First-principles data

the reaction H2* → 2 H* on Si-terminated IrSi(011) (axes b < a < c) precovered with 8.9 Cl per nm² (1.57 nm² cell) was studied in RPBE//rev-vdW-DF2 (remark: it binds differently on the clean surface; the clean surface's value is doubtful), where its change in apparent activation energy relative to the clean surface, both measured from the gas phase equals -0.25 eV.
Within DD-r2SCAN, vanadium (V, which isn't a vacancy) on Y's site in cubic Y2O3 (Ia-3) (on the Y site with 6 O neighbours at a mean 2.28 Å, net spin 2 μB at charge 0 and 3 μB at charge -1) (remark: the host also self-traps holes; such values missed their lab check) is found to have a photon energy of vertical emission on hole capture at charge -1, if radiative of 3.27 eV and an E_opt (vertical), hole photoionization to the valence band from charge 0 of 5.98 eV.
A Zn atom (bonded to 3 O and 1 H; to 4 O without the defect; 1.74 Å from the defect) at an O vacancy holding two H (charge +2; as one H on metal and a hydroxyl; the missing O was bonded to 4 Zn; nearest metals Zn at 1.9 Å, Zn at 1.9 Å, Zn at 2.0 Å, Zn at 2.0 Å and Ga at 3.6 Å) in amorphous 5:1:6 indium-gallium-zinc oxide was studied in r2SCAN (remark: such values missed their lab check; a learned potential made the glass), where its zinc-67 quadrupolar coupling C_Q equals -20.8 MHz and its EFG asymmetry parameter η equals 0.26.
Within PBEsol on rescaled r2SCAN geometries, one helium atom introduced into the amorphous Ta2N structure (in one cell, at the most stable site, with nearby atoms N 2.24, Ta 2.25, N 2.42, N 2.45, N 2.50, Ta 2.81 Å away, without zero-point energy) (remark: not checked against measurements; a cell of the glass isn't fully settled; a learned potential made the glass) is found to have an insertion energy at the most favourable site per atom, with respect to He gas of 1.23 eV.